## TiSi2 [Cmcm], 0.2 at.% excess Ti
RPBE + transition-state theory with r2SCAN vibrations results
remark: the same calculation in r2SCAN missed its lab check on diffusion in compounds; leaves out a mechanism that could be faster; a lower path may exist
diffusion activation energy Q of Ti along [100] for net transport, not tracer diffusion, at 300 °C: 4.55 eV
log10 of the mass-transport (non-tracer) diffusion coefficient of Ti along the a axis in cm²/s at 100 °C: -58.6
log10 of the mass-transport (non-tracer) diffusion coefficient of Ti along the a axis in cm²/s at 300 °C: -37.3
log10 of the mass-transport (non-tracer) diffusion coefficient of Ti along the a axis in cm²/s at 400 °C: -31.3

## titanium silicide TiSi [Pnma], stoichiometric crystal
RPBE + transition-state theory with r2SCAN vibrations results
remark: the same calculation in r2SCAN missed its lab check on diffusion in compounds; leaves out a mechanism that could be faster; a lower path may exist
local Arrhenius slope −k_B ∂ln D/∂(1/T) at 300 °C for net-transport, non-tracer D of Ti along c: 5.33 eV
lg D of Ti parallel to c at 100 °C, mass-transport diffusivity rather than tracer diffusivity, D in cm² s⁻¹: -70.6
lg D of Ti parallel to c at 300 °C, mass-transport diffusivity rather than tracer diffusivity, D in cm² s⁻¹: -45.5
lg D of Ti parallel to c at 400 °C, mass-transport diffusivity rather than tracer diffusivity, D in cm² s⁻¹: -38.6

## Al-Ti compound Al2Ti [Cmmm], 0.2 at.% excess Al, with the a axis shorter than b
r2SCAN + transition-state theory with r2SCAN vibrations results
remark: this method missed its lab check on diffusion in compounds; uses lower magnetic states in which it wasn't relaxed; a lower path may exist
Arrhenius activation energy of the b-axis net-transport diffusion coefficient (not the tracer one) of Ti at 300 °C: 3.08 eV
base-10 logarithm of the net-transport diffusion coefficient of titanium along [010], as distinct from its tracer value, in cm²/s at 100 °C: -44.0
base-10 logarithm of the net-transport diffusion coefficient of titanium along [010], as distinct from its tracer value, in cm²/s at 300 °C: -29.5
base-10 logarithm of the net-transport diffusion coefficient of titanium along [010], as distinct from its tracer value, in cm²/s at 400 °C: -25.5
Arrhenius prefactor for net Ti transport diffusivity (not tracer diffusivity) along b: 0.004 cm²/s
activation volume ΔV* of the net-transport diffusion coefficient of Ti along b (not the tracer coefficient): 0.88 atomic volumes

## Al-Ti compound Al3Ti [I4/mmm], 0.2 at.% excess Ti, D022 structure
r2SCAN + transition-state theory with r2SCAN vibrations results
remark: this method missed its lab check on diffusion in compounds; uses lower magnetic states in which it wasn't relaxed; a lower path may exist
local Arrhenius slope −k_B ∂ln D/∂(1/T) at 300 °C for net-transport, non-tracer D of Ti along c: 3.67 eV
lg D of Ti parallel to c at 100 °C, mass-transport diffusivity rather than tracer diffusivity, D in cm² s⁻¹: -51.9
lg D of Ti parallel to c at 300 °C, mass-transport diffusivity rather than tracer diffusivity, D in cm² s⁻¹: -34.6
lg D of Ti parallel to c at 400 °C, mass-transport diffusivity rather than tracer diffusivity, D in cm² s⁻¹: -29.8
pre-exponential factor of the net-transport (non-tracer) diffusion coefficient of Ti along the c axis: 0.005 cm²/s
activation volume of the non-tracer, net-transport diffusivity of Ti in the [001] direction: 1.07 atomic volumes

## titanium silicide Ti5Si3 [P6_3/mcm], stoichiometric crystal
r2SCAN + transition-state theory with r2SCAN vibrations results
remark: this method missed its lab check on diffusion in compounds; a lower path may exist; uses lower magnetic states in which it wasn't relaxed
local Arrhenius slope −k_B ∂ln D/∂(1/T) at 300 °C for net-transport, non-tracer D of Ti within the basal plane: 5.46 eV
log10 of the mass-transport (not tracer) diffusion coefficient of Ti in cm²/s at 100 °C in the basal plane: -72.2
log10 of the mass-transport (not tracer) diffusion coefficient of Ti in cm²/s at 300 °C in the basal plane: -46.4
log10 of the mass-transport (not tracer) diffusion coefficient of Ti in cm²/s at 400 °C in the basal plane: -39.3
D_0 of Ti for net transport (not tracer), ⟂ c: 40 cm²/s
activation volume for net-transport (non-tracer) diffusion of Ti in the basal plane: 0.23 atomic volumes